Computed values

Formula & Symmetry & System & Theory & Density of states within about 0.2 eV of the Fermi energy [states/eV per atom] \\
\hline
(101) MgPd$_{5}$Ag$_{4}$ surface & P4/mmm & film thickness 9.3 Å & r²SCAN & 0.315 \\